CuMgV2O6 in Pca2_1, No. 29 by r2SCAN+U => ρ 4.18 g/cm^3, ΔE vs. competing phases 42 meV atom⁻¹
Zr2Cr3Ni in Cmcm, No. 63, double counting: fixed, bands: r2scan, kelvin: 600 by r2SCAN+DMFT at 600 K with a fixed double counting, paramagnetic => energy gap from paramagnetic DMFT 0.0 eV, DMFT mass enhancement 1/Z 1.44, Sommerfeld constant per formula unit calculated within DMFT 21.5 mJ/(mol K²), largest dynamically screened local magnetic moment along a single axis in the paramagnetic phase (DMFT) 0.65 Bohr magnetons, highest DMFT-calculated instantaneous local moment along the quantization axis 2.19 Bohr magnetons
Li5NbP3 in Imm2, No. 44 by r2SCAN => modulus of rigidity (G) 34 GPa, Young modulus 83 GPa
MnFe6Si in Cmmm, No. 65 by r2SCAN => volume expansion upon N insertion 9.9 %, mean binding energy of nitrogen atoms in the host's interstices 0.43 eV, nitrogen atoms accommodated per host formula unit 1, decomposition energy after filling with nitrogen (negative if stable) 200 meV atom⁻¹, absolute value of the volume change per inserted nitrogen atom 9.2 Å3
LaV2Ag in Cmcm, No. 63 by r2SCAN => magnetic moment 0.02 μ_B/atom
Li2CuAsS4 in I-4, No. 82 by r2SCAN => ρ 2.97 g/cm^3, ΔE vs. competing phases 8 meV atom⁻¹, atomization energy per atom 3.45 eV/atom
MgZn3O4 in Cm, No. 8, (31-3) surface plane by r2SCAN => γ_surf 1.26 J/m²
ZnNiO2 in C2/m, No. 12 by r2SCAN+U => mean atomic volume 9.4 Å³ per atom
In3WO6 in R-3 by r2SCAN => formation energy from the elements -1.77 eV/atom
Co4Sn5 in P2/m, No. 10 by r2SCAN (remark: the magnetic order is undecided) => magnetic moment 0.81 μ_B/atom
NaPdZn in Imma, No. 74 by r2SCAN => magnetic moment 0.00 μ_B/atom
ZnMnO2 in Pca2_1, No. 29 by r2SCAN+U => theoretical direct band gap 0.92 eV